Simulation summary

Within LC-ωPBE-D3(BJ)/SMD//B3LYP-D4, the aqueous cleavage of the Ge-O bond of GeH2(SiH3)-OH (a cluster model of SiGe) by HCl (3 further explicit waters, etchant at 1 mol/L, its parts already together, associative path) (remark: this method missed its lab check) is found to have a Gibbs free energy of activation ΔG‡ at 25 °C for the greatest climb from the reactants or any previously reached minimum of 23.5 kJ/mol and a log10 of the reaction rate per bond in 1/s from the Eyring equation at 25 °C with the preassociated etchant complex at 1 M of 8.7. Within PBEsol + Boltzmann transport with a constant mean free path, Y3PbC in Pm-3m (r2SCAN structure) (remark: the same calculation in r2SCAN missed its lab check) is found to have an initial slope dρ_H/dB of the ordinary Hall resistivity at 295 K (negative if electron-like) of -7.80 ×10⁻¹⁰ m³/C. The band of the O-H stretch of OH bonded to Si (4 modes per cell) on Si0.5Ge0.5(100), with OH on each dimer's Si and H on its Ge, on alternate sides of the row (slab model with a cell area of 1.2 nm²) was studied in DFT (PBEsol) (remark: not checked against measurements; one random arrangement of the alloy), where its IR intensity per cell with the field normal to the surface equals 62 km/mol. Within r²SCAN+rVV10, the etch step (*O)Si(OH)3 + H2O(g) + H2O(g) → *OH + H2O(g) + Si(OH)4(g) (H2O breaking the last Si-O back bond, with a second H2O as the proton's relay; once the site has reacted with 2 H2O) on α-cristobalite SiO2(101) with 4.9 single silanols per nm² (1.63 nm² cell) (remark: this method missed its lab check on barriers; a higher saddle may lie on the way; the saddle covers only a later part of the step) is found to have an activation energy from the adsorbed state of 2.34 eV and a transition state energy with respect to the separated reactants of 0.82 eV.